Q: What does r2SCAN+rVV10 give for W(NtBu)2(NMe2)2 adsorbed on hydroxylated rutile SnO2(110), with 4.7 terminal OH and 4.7 bridging OH per nm² (molecularly adsorbed at 0.58 per nm²) (remark: the gap nearly closes, so it's sensitive to the cell and method; at best metastable, as a reacted form is lower in r2SCAN+rVV10)?
A: The closest-contact distance between adsorbate H and surface H atoms not bonded to each other is 2.05 Å and the largest Δr(W–N) upon adsorption is 0.012 Å.